Computed values

Cs6O2Te (space group P31m) was studied in r2SCAN+rVV10, where its electron density of states mass equals 0.36 m_e, its effective density of conduction states at 300 K equals 5.5e+18 per cm³, its distance to the next conduction band equals 0.93 eV, its hole mass equals 5.8 m_e, its hole density of states mass equals 13 m_e and its effective density of valence states at 300 K equals 1.1e+21 per cm³.

Within DFT-r2SCAN, CuZn (space group C2/m) is found to have a width of hyperbolic range of 0.00 eV and a mean interband ε2 from 800 to 2500 nm of 10.

MgCoSi (space group Pnma) was studied in DFT-r2SCAN, where its mean Bader charge (Mg) equals 1.62 e, its mean Bader charge (Co) equals -0.99 e and its mean Bader charge (Si) equals -0.62 e.

Ba$_{5}$Sb$_{2}$O$_{9}$(O$_{2}$) (space group C2/c) was studied in DFT-r2SCAN, where its electron mass (at 5° from c) equals 0.56 m_e, its electron mass (along b) equals 0.93 m_e and its electron mass (at 5° from the normal to the bc plane) equals 2.1 m_e.

MgPd$_{4}$PtSb (space group P4/mmm) was studied in DFT-r2SCAN, where its mean interband ε2 from 800 to 2500 nm equals 34.

CdFe2I2Br6 (space group P-3) was studied in r2SCAN+U+rVV10, where its distance to the next valence band of its spin equals 0.36 eV.

FrAg3O2 (space group P-3m1) was studied in r2SCAN+rVV10 shifted to the HSE06 gap, where its calculated onset above band gap equals 0.23 eV, its onset of direct absorption at 10 per μm equals 3.62 eV, its direct absorption at 589 nm equals 0.00 per μm and its efficiency of an ideal solar cell 0.5 μm thick by direct absorption equals 7.1 %.

Within r2SCAN shifted to the HSE06 gap with spin–orbit coupling, Li$_{2}$AgBi$_{3}$Se$_{6}$ (space group C2/m) is found to have a refractive index at 589 nm (along b) of 4.71, a refractive index at 589 nm (at 42° from c) of 4.87 and a refractive index at 589 nm (at 29° from a) of 5.14.

Li3NiMn3O8 (space group P-1) was studied in DFT-HSE06, where its calculated band gap equals 2.00 eV.

Within DFT-HSE06, FrLiF$_{2}$ (space group C2/c) is found to have a calculated least direct gap of 7.67 eV, a calculated band gap with spin-orbit coupling of 7.36 eV and a calculated least direct gap with spin-orbit coupling of 7.36 eV.

Sc$_{4}$SnTe$_{3}$ (space group I4/mmm) was studied in r2SCAN+rVV10, where its states at the Fermi level equals 0.50 per eV per atom.

Within DFT-r2SCAN, Au$_{8}$In$_{3}$Ge$_{2}$ (space group C2/m) is found to have an electrons per atom (filled shells, Ge 4s) of 1.6, a band centre from the Fermi level (filled shells, Ge 4s) of -8.57 eV, an electrons per atom (filled shells, Ge 4p) of 2.8 and a band centre from the Fermi level (filled shells, Ge 4p) of -3.89 eV.

Y$_{6}$PtSe$_{3}$S$_{2}$ (space group C2/m) was studied in DFT-r2SCAN, where its interband ε2 (3 eV) equals 2.7 and its interband ε2 (5 eV) equals 6.2.

Within DFT-r2SCAN, LaAgMo$_{2}$O$_{8}$ (silver lanthanum molybdate) (space group I$\bar{4}$) is found to have an electron effective mass of 1.90 m_e.

Ac3Re2O10 (space group C2/m) was studied in r2SCAN shifted to the HSE06 gap, where its refractive index at 589 nm (nearly perpendicular to the ab plane) equals 2.29, its refractive index at 589 nm (at 8° from b) equals 2.04 and its refractive index at 589 nm (at 10° from a) equals 2.29.

Ag6InSn (space group P-6m2) was studied in DFT-r2SCAN, where its states at Fermi level with spin-orbit coupling equals 0.28 per eV per atom.

6H-perovskite Ba$_{3}$GdRu$_{2}$O$_{9}$ was studied in DFT-r2SCAN, where its log moment slope with log volume equals 0.10 and its hydrostatic bulk modulus equals 126 GPa.

Y2Ir3Ge4 (space group Cmce) was studied in DFT-r2SCAN, where its reflectance (450 nm) equals 44 %, its reflectance (550 nm) equals 45 %, its reflectance (633 nm) equals 48 % and its reflectance (650 nm) equals 49 %.

Ba$_{11}$Sr$_{4}$ (space group P4$_{2}$/mnm) was studied in DFT-r2SCAN, where its field gradient Vzz (Sr) equals 1.24 ×10²¹ V/m², its field gradient's asymmetry (Sr) equals 0.55, its quadrupole coupling size (Sr) equals 9.12 MHz and its highest NQR line (Sr) equals 1.48 MHz.

In$_{3}$GaSn$_{4}$ (space group P4/mmm) was studied in DFT-r2SCAN, where its calculated band gap with spin-orbit coupling equals 0.00 eV.

K2WBr2Cl4 (space group I4/m) was studied in r2SCAN+U+rVV10, where its shear modulus equals 8.7 GPa, its Young's modulus equals 22.4 GPa, its Poisson ratio equals 0.29, its density equals 3.77 g/cm³, its hydrostatic bulk modulus equals 17.9 GPa and its universal anisotropy index equals 0.58.

Hf3NiPdAuAl3 (space group P-6) was studied in DFT-r2SCAN, where its volume equals 17.0 Å³/atom.

Within r2SCAN shifted to the HSE06 gap, Rb$_{2}$BeGeO$_{4}$ (space group Fddd) is found to have an onset of direct absorption at 1 per μm of 5.83 eV, a calculated onset above band gap of 0.42 eV, an onset of direct absorption at 10 per μm of 6.63 eV, a direct absorption at 589 nm of 0.00 per μm and an efficiency of an ideal solar cell 0.5 μm thick by direct absorption of 0.0 %.

Y6RhTe2 (space group Pnma) was studied in r2SCAN+rVV10, where its nearest neighbours (Y–Rh) equals 2.90 Å and its nearest neighbours (Y–Te) equals 3.05 Å.